Crystal & Symmetry & Method & Calculated min. direct gap (G0W0, incl. SOC) [eV] & Calculated difference between the direct and fundamental band gaps (G0W0+SOC) [eV] \\
\hline
rhombohedral TlAtF$_{6}$ & #148 & G0W0@r2SCAN (with r2SCAN's spin-orbit coupling added) & 5.81 & 0.27 \\
SrRbCl3 & Pnma & G0W0@r2SCAN (with r2SCAN's spin-orbit coupling added) & 8.26 & 0.00 \\
trigonal Ca$_{2}$SBr$_{2}$ & #164 & G0W0@r2SCAN (with r2SCAN's spin-orbit coupling added) & 6.55 & 0.58 \\
rhombohedral LuOCl & #166 & G0W0@r2SCAN (with r2SCAN's spin-orbit coupling added) & 7.05 & 0.15 \\